Computed values

A $\mathrm{Ge_{N}}$ center in wurtzite aluminium nitride (P6$_3$mc) (total magnetization (μB): 0 for q = +5, 1 for q = +4) was studied in r2SCAN meta-GGA (remark: one charge is never the lowest (negative U); an unsure charge correction; one vibration describes it poorly; such values missed their lab check), where its mean number of phonons emitted (Huang–Rhys factor) on relaxing in charge state +5 from the charge +4 geometry equals 53, its effective phonon frequency ħΩ for charge state +5 in the +5/+4 configuration coordinate diagram equals 29 meV, its mean number of phonons emitted (Huang–Rhys factor) on relaxing in charge state +4 from the charge +5 geometry equals 69 and its effective phonon frequency ħΩ for charge state +4 in the +5/+4 configuration coordinate diagram equals 19 meV.
A $\mathrm{Re_{Si}}$ center in α-quartz silicon dioxide (P3$_2$21) (total magnetization (μB): 4 for q = -1, 3 for q = -2, metastable minimum for q = -1) was studied in DD-r2SCAN (remark: a lower electronic state was found; one vibration describes it poorly; such values missed their lab check), where its mean number of phonons emitted (Huang–Rhys factor) on relaxing in charge state -1 from the charge -2 geometry equals 96, its effective phonon frequency ħΩ for charge state -1 in the -1/-2 configuration coordinate diagram equals 36 meV, its mean number of phonons emitted (Huang–Rhys factor) on relaxing in charge state -2 from the charge -1 geometry equals 53, its effective phonon frequency ħΩ for charge state -2 in the -1/-2 configuration coordinate diagram equals 44 meV and its 0 K emission peak width (FWHM) for capture of a VBM hole by the -2 charge state equals 0.53 eV.
A $\mathrm{Ag_{i}}$ center in beta-trisilicon tetranitride (total magnetization (μB): 0 for q = -1, 1 for q = -2) was studied in r2SCAN meta-GGA (remark: one charge is never the lowest (negative U); one vibration describes it poorly; such values missed their lab check), where its mean number of phonons emitted (Huang–Rhys factor) on relaxing in charge state -1 from the charge -2 geometry equals 37, its effective phonon frequency ħΩ for charge state -1 in the -1/-2 configuration coordinate diagram equals 37 meV, its effective phonon frequency ħΩ for charge state -2 in the -1/-2 configuration coordinate diagram equals 44 meV and its 0 K emission peak width (FWHM) for capture of a VBM hole by the -2 charge state equals 0.44 eV.
A nearest-neighbor $\mathrm{H_{i}}$–$\mathrm{Al_{Hf}}$ pair in monoclinic hafnium dioxide (P2$_1$/c) (total magnetization (μB): 1 for q = -1, 0 for q = -2, metastable minimum for q = -1) was studied in r2SCAN meta-GGA (remark: one charge is never the lowest (negative U); it has rearranged away from the named sites; one vibration describes it poorly; such values missed their lab check), where its mean number of phonons emitted (Huang–Rhys factor) on relaxing in charge state -1 from the charge -2 geometry equals 46, its effective phonon frequency ħΩ for charge state -1 in the -1/-2 configuration coordinate diagram equals 28 meV, its mean number of phonons emitted (Huang–Rhys factor) on relaxing in charge state -2 from the charge -1 geometry equals 45 and its effective phonon frequency ħΩ for charge state -2 in the -1/-2 configuration coordinate diagram equals 38 meV.
Within DD-r2SCAN, P on Si's site next to interstitial H in 4H-SiC (P63mc) (on the hexagonal site of Si, net spin 0 μB at charge +2 and 1 μB at charge +1, in a metastable form at charge +2) (remark: one charge is never the lowest (negative U); the pair isn't bound at some charges; one vibration describes it poorly; such values missed their lab check) is found to have a mean number of phonons emitted (Huang–Rhys factor) on relaxing in charge state +2 from the charge +1 geometry of 11, an effective phonon frequency ħΩ for charge state +2 in the +2/+1 configuration coordinate diagram of 121 meV and an effective phonon frequency ħΩ for charge state +1 in the +2/+1 configuration coordinate diagram of 114 meV.
Within HISS, a $\mathrm{H_{i}}$ center in sapphire (aluminium oxide) (total magnetization (μB): 0 for q = +1, 1 for q = 0) (remark: one charge is never the lowest (negative U); one vibration describes it poorly; from an extrapolated curve; such values missed their lab check) is found to have a mean number of phonons emitted (Huang–Rhys factor) on relaxing in charge state 0 from the charge +1 geometry of 60.
Within r2SCAN meta-GGA, a nearest-neighbor $\mathrm{H_{i}}$–$\mathrm{V_{N}}$ pair in alpha-gallium(III) nitride (total magnetization (μB): 0 for q = +2, 1 for q = +1) (remark: one charge is never the lowest (negative U); one vibration describes it poorly; from an extrapolated curve; such values missed their lab check) is found to have a mean number of phonons emitted (Huang–Rhys factor) on relaxing in charge state +1 from the charge +2 geometry of 25.